BiCuTiO4 [Aem2, orthorhombic]; r²SCAN+rVV10; V/N: 12.7 Å³ per atom